At the HSE06 level, the B_Si-V_Si complex in diamond cubic Si (space group Fd-3m) (charge 0, spin 1/2, about Cs symmetry, nucleus: Si with 3 Si at 2.34 Å, with the most spin) shows an atomic spin population (Voronoi partitioning) of 0.538 electrons, a site-projected net spin of s character (PAW sphere) of 0.035 electrons, an integrated p spin density inside the atomic PAW sphere of 0.177 electrons and a Nd↑ − Nd↓ in the atom's PAW sphere of -0.002 electrons.